Simulation summary

| Formula | Case | Functional | HOMO energy [eV] | E_LUMO (possibly a diffuse state) [eV] | Solvation free energy (continuum model) [kJ/mol] | Total dipole moment (COM origin) [D] |
|---|---|---|---|---|---|---|
| [Zn(C3H4N2)2(H2O)4]²⁺ dissolved in water | octahedral, singlet, ligand bound by 2 ring N, protonated at ring N ×2; ligand, in any protonation state: imidazole | ωB97M-V/SMD//B3LYP-D4 with no outer waters | -9.268 | 0.371 | -745.7 | 8.25 |
| Pt(NO3)(H2O)3⁺ (aq) | square planar, singlet, ligand bound by 1 O; ligand, in any protonation state: nitrate | ωB97M-V/SMD//B3LYP-D4 with no outer waters | -10.175 | 0.179 | -387.1 | 16.91 |